Calculated properties

* beta-Ga2O3 in C2/m, Al on Ga's site next to Zr on Ga's site, charge +1, on the Ga site with 6 O at 1.94 to 2.07 Å, atom: Al with 6 O at 1.86 to 2.03 Å, part of the defect: r2SCAN net Bader charge on Al in the ground state 2.53 e
* bare, unpassivated (10-10) AlN, surface Al atom (bonded to 3 N, and to F of the adsorbate; level with the adsorbate-free surface's top heavy atom; one of 4 alike) beside reacted MoF6 (split into F4Mo (on Al and N) and 2 × F (on Al)), coverage 1.08 × 10¹⁴ cm⁻²: r²SCAN on r²SCAN+rVV10 geometries (remark: other products may be lower) net Bader charge of the aluminum atom in the ground state 2.42 e, Al Bader charge (core-hole state, incl. hole charge) 2.75 e, difference between the highest and lowest initial-state Al 2p3/2 shifts of like atoms 1.01 eV
* pristine Al(111), surface Al atom (bonded to 8 Al, and to N of the adsorbate; level with the adsorbate-free surface's top heavy atom; one of 2 alike) beside the adsorbed product of the step N2H4 → NHNH2* + H* (N2H4 dissociates at a bond to H), coverage 0.91 × 10¹⁴ cm⁻²: r²SCAN on r²SCAN+rVV10 geometries (remark: the product may have lower forms) net Bader charge of the aluminum atom in the ground state 0.42 e, Al Bader charge (core-hole state, incl. hole charge) -0.89 e, difference between the highest and lowest initial-state Al 2p3/2 shifts of like atoms 0.05 eV
* bare Cu(100), Al atom (in C2H6Al; bonded to 2 C, and to 4 Cu of the surface) of the adsorbed product of the step AlMe3 → AlMe2* + Me*, coverage 0.99 per nm²: r²SCAN on r²SCAN+rVV10 geometries (remark: the product may have lower forms) net Bader charge of the aluminum atom in the ground state 1.97 e, Al Bader charge (core-hole state, incl. hole charge) 1.14 e, Bader electrons gained by the adsorbate upon core-hole creation (overestimates the charge transfer) 1.55